With PBE+U, we obtain for K4NiCo2O6 (C2/m, No. 12) a mean atomic volume of 17.3 A^3/atom.
Calculations on Ga3AlN3Sb (P3m1, No. 156) with DFT-LDA yield an enthalpy of formation of -0.51 eV atom⁻¹.
Calculations on Cu3Au-type HfRh3 (at 5 GPa) with DFT (PBEsol) yield a lowest Γ-point phonon frequency excluding acoustic modes (imaginary reported as negative) of 143.4 cm-1.
With DFT (PBEsol), we obtain for YSc2AlN4 (I4/mmm) a lowest Γ-point phonon frequency excluding acoustic modes (imaginary reported as negative) of -223.7 cm-1.
With DFT (PBEsol), we obtain for Cd5HgS6 (P-3m1, No. 164) an enthalpy of formation of -0.45 eV atom⁻¹.
With DFT (PBEsol), we obtain for GaAlP2 (P3m1) (at 2 GPa) a mean atomic volume of 19.8 A^3/atom.
Calculations on In3GaAs2Sb2 (R3m, No. 160) (under uniaxial strain of -0.5% in the [11-20] direction) with DFT (PBE) yield a total energy per atom referenced to zero strain of 0.124 meV per atom and a tension-positive uniaxial stress of -0.271 GPa.
With MACE-MPA-0 (machine-learned potential), we obtain for Y2CoAgBi2 (R3m, No. 160) a mean atomic volume of 24.8 A^3/atom.